Calculated properties

## Ca2 Ga2 Sr1 in P4/mbm, potassium incorporated on the strontium sublattice (K_{Sr}), 1 in 6
r2SCAN+SOC results
remark: doubtful
density of states N(E) averaged over approximately EF ± 0.4 eV: 0.655 states/eV per atom